With PBEsol, we obtain for a neutral vacant Zn site (site 3 of 5) in trigonal HgZn₅S₆ in P3m1, No. 156 (36-atom cell, from the pure elements) a ΔEf of 3.97 eV.
Calculations on a (100) slab of orthorhombic Au₂Ag in Cmcm, No. 63 (8.2 Å film) with PET-OMAD-S (machine-learned potential) yield a surface energy γ of 1.19 J/m^2.
With HSE06, we obtain for a (100) slab of orthorhombic BaZnO₂ in Pna2₁, No. 33 (9.5 Å film) a calculated minimum direct band gap of 2.766 eV.
With r2SCAN, we obtain for an Ag-on-Cu substitution (site 2 of 3) in monoclinic ScCu₂InO₄ in C2/m, No. 12 (1 in 8) an energy of substitution of 0.63 eV.